Calculated properties

| Compound | Symmetry | Case | Method | Remark | Result |
|---|---|---|---|---|---|
| breakup of the free negative ion GeFI2⁻ into GeI2⁻ and F fragments | - | - | ωB97M-V//ωB97X-D3(BJ) | not checked against measurements | dissociation energy at 0 K 5.35 eV |
| a-InGaZnO (In:Ga:Zn = 2:2:1) | - | In atom (with a share of the trapped electrons; neighbours O at 2.21, 2.21 and 2.26 Å; nearest metal In at 3.15 Å; 3.88 Å from the defect) at interstitial H (charge -1; as a hydroxyl; nearest metals In at 2.6 Å, In at 2.6 Å, In at 2.8 Å, Zn at 3.1 Å and In at 3.2 Å) | r2SCAN | such values missed their lab check, which had only other elements; a learned potential made the glass; metals trap two of the electrons, and in HSE06 such forms are almost never as stable as charge +1; includes a lasting rearrangement of the glass; the sign means little, as η is near 1 | quadrupole coupling C_Q of ¹¹⁵In -219 MHz; field-gradient asymmetry η 0.94 |
| beta-Si3N4 | P63/m | interstitial Si, charge +1, spin 1/2, about S6 symmetry, nucleus: N with 3 Si at 1.75 to 1.77 Å, 2.52 Å from the atom with the most spin, mean of 6 alike | r²SCAN on HSE06 geometries | in a test radical the isotropic part was over 25% off the all-electron value | isotropic ¹⁴N hyperfine coupling a 3.15 MHz; axial ¹⁴N hyperfine coupling b (A∥ = a + 2b) 1.15 MHz |
| La-doped wurtzite Al0.67Sc0.33N with La on 8.33% of cation sites | - | (0001)-oriented film at 0% biaxial strain, single Al28Sc16La4N48 special quasirandom structure, lowest unconstrained polarization-switching path found for 48 formula units | r2SCAN | not checked against measurements | switching barrier 57.0 meV per formula unit |
| interstitial N at the Σ9 (221)[1-10] symmetric tilt grain boundary in CsCl-type NiAl | - | Γ = 1/0.74 atoms/nm² | r2SCAN | not checked against measurements; may not be fully relaxed; the cut leaves faces that lie above the crystal's plain ones | Rice-Wang change in the work of separation per solute atom (negative if embrittling) (solute at its most stable site on either fracture surface) -0.77 eV; change in the work of separation per area (solute at its most stable site on either fracture surface) -0.17 J/m²; free-surface segregation energy from an interstitial site in bulk NiAl (negative if bound) (solute at its most stable site on either fracture surface) -2.13 eV |
| wurtzite AlN with Li on 4.17% of the cation sites and Ti on 8.33% of the cation sites | - | stress-free, one quasi-random Al42Ti4Li2N48 cell | PBEsol | - | static permittivity perpendicular to c (at fixed strain) 9.13; static permittivity along c (at fixed strain) 11.31 |
| pristine α-Al2O3(0001) | - | band of the C-H stretch of CH3 bonded to N (the 2nd highest in wavenumber of 3 such; 2 modes per cell) at the reacting site after the step SiMe3(NMe2) → SiMe3* + NMe2*, A_cell = 1.4 nm² | PBEsol | not checked against measurements; the product may have lower forms; rough, from few k-points | infrared intensity (per cell, summed over both in-plane directions) 59 km/mol |
| gas-phase reaction IrCp(vtms)(CO) → IrCp(CO) + SiMe3(vinyl) | - | vtms: vinyltrimethylsilane | CCSD(T)//PBE0-D3(BJ) | not checked against measurements; a ground state's spin is unsure | bond dissociation enthalpy at 298 K 268.3 kJ/mol |
| monoclinic HfO2 | - | C incorporated on the O sublattice neighboring Ti incorporated on the Hf sublattice, ground-state structure at each charge state q | DD-r²SCAN | not checked against measurements | relaxation volume (charge +2, Fermi level at the valence band top) -3.3 Å³; relaxation volume (charge +2, Fermi level at the conduction band bottom) -0.8 Å³; slope of the formation energy with tensile biaxial strain in the (001) plane (charge +2, Fermi level at the valence band top) 57 meV/%; slope of the formation energy with tensile strain under uniaxial stress along [100] (charge +2, Fermi level at the valence band top) 15 meV/% |
| amorphous oxide of In and Zn in the atomic ratio 2:1 | - | O atom (bonded to 1 In and 2 Zn; 2.63 Å from the defect) at an O vacancy holding two H (charge 0; as two H on metals; the missing O was bonded to 2 In and 2 Zn; nearest metals In at 2.1 Å, Zn at 2.2 Å, Zn at 2.3 Å, In at 2.3 Å and Zn at 3.3 Å) | LAK on r²SCAN geometries | such values missed their lab check; a learned potential made the glass | quadrupole coupling C_Q of ¹⁷O 3.65 MHz |
| SiH3OC(CH3)(CHC(CH3)(O))* → SiH2OC(CH3)(CHC(CH3)(O))* + H* on Ni/Si-terminated NiSi(111) | - | - | harmonic transition-state theory on rev-vdW-DF2 | this method missed its lab check on barriers; a lower, chelated state may have been missed; the barrier may be too low, as DFT didn't follow the whole path | log10 of the forward rate constant in s⁻¹ (200 °C) 11.3; log10 of the forward rate constant in s⁻¹ (300 °C) 11.4; log10 of the forward rate constant in s⁻¹ (400 °C) 11.6 |
| gas-phase electron-impact dissociative ionization e + SnH3(NCO) → SnH2(NCO)⁺ + H + 2e | - | - | ωB97M-V//ωB97X-D3(BJ) | not checked against measurements | thermochemical threshold energy at 0 K 10.91 eV |
| a-InGaZnO4 at a low density of 4.75 g/cm³ | - | O atom (bonded to 1 In and 2 Ga; 3.06 Å from the defect) at interstitial H (charge -1; as H on metal; nearest metals Ga at 1.6 Å, In at 2.3 Å, Zn at 2.7 Å, Ga at 3.0 Å and Ga at 3.0 Å) | r2SCAN | such values missed their lab check; a learned potential made the glass; usually not the lowest form at this charge; includes a lasting rearrangement of the glass | quadrupole coupling C_Q of ¹⁷O 5.84 MHz; field-gradient asymmetry η 0.36 |
| the aqueous equilibrium C6H15NO3 ⇌ C6H14NO3⁻ + H⁺ | - | ligand, in any protonation state: triethanolamine | ωB97M-V/C-PCM//B3LYP-D4 with no outer waters and a literature proton hydration energy | the same calculation in ωB97M-V/SMD missed its lab check | pKa at 25 °C 21.1 |
| loss of one H atom from adsorbed CH3CHCHC to the Ru(0001) surface, leaving CH2CHCHC* and H* | - | - | rev-vdW-DF2 | not checked against measurements | reaction energy (each species adsorbed separately) -0.43 eV |
| amorphous Si2N2O | - | one Kr atom | r²SCAN+rVV10 | not checked against measurements; a learned potential made the glass; in some cells counted from a lower form of the glass | solution energy at the lowest site (from the free gas, negative if bound, median over 5 cells) 0.60 eV; solution energy at the lowest site with zero-point energy (from the free gas, negative if bound, median over 5 cells) 0.62 eV |
| a single Mo adatom on W(110) with Sn in a quarter of its top layer | - | - | transition-state theory on PBEsol with r²SCAN+rVV10's prefactor | not checked against measurements; the added element's arrangement is assumed; the prefactor is assumed, and may be tenfold off | rate per path of exchange with a surface atom (25 °C) 1.1e-23 s⁻¹; rate per path of exchange with a surface atom (100 °C) 1.6e-16 s⁻¹; rate per path of exchange with a surface atom (250 °C) 2.2e-08 s⁻¹; rate per path of exchange with a surface atom (400 °C) 0.00072 s⁻¹ |
| otherwise H-passivated Si(001)-2×1 surface with non-rebonded SB steps | - | reaction NH3(g) → NH2* + H* (dissociative adsorption) at two neighbouring atoms of a step's edge (bare Si and bare Si), lateral cell area of 4.73 nm² | transition-state theory on r²SCAN+rVV10 | this method missed its lab check on barriers; a spin crossing wasn't calculated | log10 of the rate constant of crossing the barrier in s⁻¹ (from the adsorbed state, 400 °C) 10.7; log10 of the rate constant of crossing the barrier in s⁻¹ (from the adsorbed state, 600 °C) 11.2; log10 of the rate constant of crossing the barrier in s⁻¹ (from the adsorbed state, 800 °C) 11.5; log10 of the rate constant of crossing the barrier in s⁻¹ (from the adsorbed state, 1000 °C) 11.7 |
| an isolated pair of neutral K and Ge atoms | - | lowest electronic state found, relative to the separate atoms | scalar-relativistic MP2 | not checked against measurements | interaction energy (0.5 Å apart) 1158.2 eV; interaction energy (0.6 Å apart) 626.9 eV; interaction energy (0.7 Å apart) 371.2 eV; interaction energy (0.8 Å apart) 236.7 eV; interaction energy (0.9 Å apart) 157.1 eV; interaction energy (1 Å apart) 105.5 eV |
| amorphous SiO2 with 4.1 OH per nm² | - | reaction O-H* + HfCp(NMe2)3 → O-Hf(C5H5)(NMe2)2* + HNMe2 (HfCp(NMe2)3 = (cyclopentadienyl)tris(dimethylamido)hafnium) at a full inhibitor layer of (dimethylamino)trimethylsilane (bound by SiMe3(NMe2) + H* → SiC3H9* + C2H7N; 2.8 per nm²), 1.45 nm² cell, gas at 10 Pa | transition-state theory on r²SCAN+rVV10 | not checked against measurements; a spectator ligand has slipped on or left its metal; from a constrained structure, not a true saddle; one patch of a glass that a learned potential made; the slab has a lower form; with estimated vibrations | log10 of the reverse rate constant in s⁻¹ (250 °C) 9.1 |
| a-In-Ga-Zn-O (In:Ga:Zn = 1:2:1) containing an F_i defect | - | mean over sites, Fermi level at the conduction band minimum, against ½F2 | HSE06 | a learned potential made the glass; not checked against measurements | formation energy (charge -1) -3.22 eV |
| gaseous pyridazine | - | - | PBE0-D3(BJ)//ωB97X-D3(BJ) | not checked against measurements; more diffuse functions might bind the anion more; the ion is at best metastable | anion vertical detachment energy 0.12 eV |
| CuAu-I Ga0.5Al0.5As | - | F incorporated on the As sublattice, alloy with ordered site occupancies | HSE06 | - | highest stable charge 2 e; lowest stable charge -2 e |
| Al(N(CH3)2)Br2 adsorbed on Al/Sc-terminated Al3Sc(111) | - | - | rev-vdW-DF2 | - | zero-point energy change on adsorption 0.02 eV; net Bader charge on the adsorbate -0.97 e; work function change on adsorption (one adsorbate per 1.16 nm²) 0.05 eV; highest harmonic wavenumber of the adsorbate 3018 cm-1 |
| adsorbed SiH4 on a bare monoclinic WO3 (001) surface | - | associative (non-dissociative) adsorption at 0.92 nm⁻² | r²SCAN+rVV10 | at best metastable, as a reacted form is lower in r2SCAN+rVV10 | shortest bond from adsorbate H to surface W 2.26 Å; largest change in Si-H bond length on adsorption 0.025 Å |
| gas-phase dissociative electron attachment e⁻ + Cu(NEt2) → Cu⁻ + NEt2 | - | - | r²SCAN-D4//ωB97X-D3(BJ) | not checked against measurements | thermochemical threshold energy at 0 K 0.76 eV |
| Si–C scission (cluster: Si(OH)2F-CH3, model for: low-k OSG, etchant: aq. HF2⁻) | - | with 3 extra water molecules treated explicitly, 1 mol L⁻¹ etchant, direct pathway involving no adduct | ωB97M-V/SMD//B3LYP-D4 | this method missed its lab check | Gibbs energy barrier at 25 °C (largest rise from the reactants or any minimum reached first) 142.7 kJ/mol; log10 of the Eyring rate per bond in s⁻¹ (25 °C, 1 mol/L of etchant) -12.2; log10 of the second-order Eyring rate constant per bond in L mol⁻¹ s⁻¹ (25 °C, dilute limit) -12.2 |
| cleavage of the Ge–Ge bond in the Ge cluster model Ge(GeH3)2(OH)-GeH3 by aqueous OH⁻ | - | 3 additional explicit H₂O, etchant at 1 mol L⁻¹, associative reaction path | PBE0-D3(BJ)/SMD//B3LYP-D4 | this method missed its lab check | Gibbs energy of the reactant complex relative to the separated reactants (25 °C) 7.8 kJ/mol; Gibbs energy of the first transition state relative to the separated reactants (Ge-O forms and H transfer, 25 °C) 36.8 kJ/mol; Gibbs energy of the first intermediate relative to the separated reactants (adduct, 25 °C) 37.8 kJ/mol; Gibbs energy of the second transition state relative to the separated reactants (Ge-Ge breaks, 25 °C) 68.4 kJ/mol; Gibbs energy of the second intermediate relative to the separated reactants (with the bond broken and a new group on the center, 25 °C) 57.3 kJ/mol; Gibbs energy of the third transition state relative to the separated reactants (H transfer, 25 °C) 83.1 kJ/mol |
| OH/H-terminated Ge(100)-(2×1) (one of each per dimer, all OH on the same side of the dimer row) | - | band of the bend of OH bonded to Ge (3 modes per cell) at the reacting site before the step O-H* + Hf(NEtMe)4 → O-Hf(NEtMe)3* + HNEtMe, A_cell = 1.3 nm² | rev-vdW-DF2 | not checked against measurements | infrared intensity (per cell, field normal to the surface) 94 km/mol |
| gaseous Hf(NCO)2 | - | name: bis(isocyanato)hafnium | binary-encounter-Bethe (BEB) theory on Hartree-Fock orbitals with an ωB97M-V threshold | not checked against measurements; Hartree-Fock's electronic state may differ from DFT's | electron-impact ionization rate coefficient (Maxwellian electrons, kT = 2 eV) 7.5e-16 m³/s; electron-impact ionization rate coefficient (Maxwellian electrons, kT = 3 eV) 4.1e-15 m³/s; electron-impact ionization rate coefficient (Maxwellian electrons, kT = 5 eV) 2e-14 m³/s; electron-impact ionization rate coefficient (Maxwellian electrons, kT = 10 eV) 9e-14 m³/s |
| amorphous oxide of In and Zn in the atomic ratio 1:3 | - | O atom (bonded to 3 In and 1 Zn; 3.04 Å from the defect) at an O vacancy holding one H (charge +1; as H on metal; the missing O was bonded to 1 In and 3 Zn; nearest metals Zn at 1.9 Å, Zn at 2.0 Å, In at 2.3 Å, Zn at 2.4 Å and Zn at 3.1 Å) | LAK on r²SCAN geometries | such values missed their lab check; a learned potential made the glass | quadrupole coupling C_Q of ¹⁷O -2.02 MHz |
| bare C54-TiSi2(001) slab | - | reaction Ru(acac)2(CO)2 → C12H13O6Ru* + H* (by C-H scission; Ru(acac)2(CO)2 = bis(acetylacetonato)dicarbonylruthenium), slab cell with a surface area of 1.57 nm² | r²SCAN+rVV10 | not checked against measurements; the slab has a lower form | reaction energy (from the separated reactants to the adsorbed products) -2.73 eV |